Computed values

We ran MACE-MPA-0 (machine-learned potential) on BiLi₂AsO₆ (R3) and found that its compression modulus is 65 GPa.

When Ni (Fm-3m) is calculated with EAM (force field), the compression modulus is 181 GPa. When it is measured, the bulk modulus is 190 GPa (fcc).

When MgInAlO4 (R3m) is calculated with MACE-MPA-0 (machine-learned potential), the compression modulus is 154 GPa.

When ZrCaO₃ (Imma) is calculated with rigid-ion Morse (force field), the compression modulus is 187 GPa. As measured, ZrCaO3 (GdFeO3-type perovskite, Pnma) has a bulk modulus of 154 GPa (isothermal, from high-pressure compression).

When Mo₂W₃Ta (Amm2) is calculated with SevenNet-0 (machine-learned potential), the compression modulus is 276 GPa.

When Cu₂NiPt (Cm) is calculated with PET-OMat-S (machine-learned potential), the compression modulus is 179 GPa.

We ran MACE-MPA-0 (machine-learned potential) on Co6NiPtSi8 (R3) and found that its compression modulus is 229 GPa.

When rock-salt NbC (Fm-3m) is calculated with PET-OMAD-S (machine-learned potential), the compression modulus is 265 GPa. In the lab, it shows a bulk modulus of 300 GPa (ultrasonic).

When Zr₃HfC₂N₂ (Cmmm) is calculated with PET-MAD-S 1.6 (machine-learned potential), the compression modulus is 206 GPa.

We ran MACE-MPA-0+D3(BJ) (machine-learned potential) on CdSnO3 (C2/m) and found that its compression modulus is 101 GPa. Experimentally, CdSnO3 (phase not stated) has a bulk modulus of 185 GPa.

We ran SevenNet-0 (machine-learned potential) on PtAuSn8 (C222) and found that its compression modulus is 54 GPa.

When CrAl₃Cd₂S₈ (R-3m) is calculated with r2SCAN+rVV10, the compression modulus is 91 GPa.

When CoPdFeNi (P31m) is calculated with EAM (force field), the compression modulus is 152 GPa.

When Ga₂InAsP₂ (Cc) is calculated with DFT-PBEsol, the compression modulus is 73 GPa.

We ran PET-MAD-S 1.6+D3(BJ) (machine-learned potential) on Si₂SeS₃ (Cm) and found that its compression modulus is 16 GPa.

When LaGe2TaO8 (I-4m2) is calculated with SevenNet-l3i5 (machine-learned potential), the compression modulus is 162 GPa.